MgSnCoF6 (space group P312), (11-20) surface, 10.6 Å film
functional: r2SCAN
largest on-site spin moment: 2.677 Bohr magnetons